* triclinic ordered Al₁.₂₅Ga₀.₇₅O₃ in P1: r2SCAN meta-GGA average distance between Al and its 6 nearest neighbours 1.927 Å
* monoclinic AlZn₃P₂ in C2/m: DFT (PBEsol) average distance between Al and its 6 nearest neighbours 2.699 Å, average distance between Zn and its 6 nearest neighbours 2.631 Å